DFT results

SiFCH<sub>3</sub>* → CH<sub>3</sub>* + SiF* on Si/Ti-terminated Ti<sub>5</sub>Si<sub>3</sub>(0001) by rev-vdW-DF2 (remark: the program warned about an electronic state) -> transition-state C–Si bond length for the bond being broken 3.60 Å, modulus of the imaginary harmonic frequency of the transition structure on a rigid slab 55 cm⁻¹, q<sub>Bader</sub>(ads) at the TS -1.12 e, ZPE correction to E<sub>a</sub>,fwd -0.09 eV
reaction SiCH3* → CH3* + Si* on Si-terminated TaSi2(10-12) precovered with 11.8 Si per nm², 1.53 nm² cell by rev-vdW-DF2 (remark: the barrier may be too high, as the path starts above the reactants' lowest state) -> transition-state C–Si bond length for the bond being broken 2.25 Å, modulus of the imaginary harmonic frequency of the transition structure on a rigid slab 268 cm⁻¹, q<sub>Bader</sub>(ads) at the TS -0.16 e, ZPE correction to E<sub>a</sub>,fwd -0.07 eV